Simulation summary

1. pair of neutral Nb and W atoms in vacuum, ΔE = E_pair − ΣE_atom, lowest electronic state identified: scalar-relativistic LDA (remark: not checked against measurements; lacks spin-orbit coupling, which matters here) interaction energy at a separation of 1.1 Å 123.6 eV, interaction energy at a separation of 1.2 Å 71.57 eV, interaction energy at a separation of 1.3 Å 39.51 eV, interaction energy at a separation of 1.4 Å 19.71 eV, interaction energy at a separation of 1.5 Å 7.667 eV, interaction energy at a separation of 1.6 Å 0.611 eV
2. diamond cubic Si [Fd-3m], Te on Si's site next to interstitial C, charge +2, C1 symmetry, local vibrational mode: the 3rd highest of 5, mostly of atoms other than the defect's C: DFT (r2SCAN) ¹²C→¹³C isotope shift of the harmonic frequency for the defect's C atom -1.7 1/cm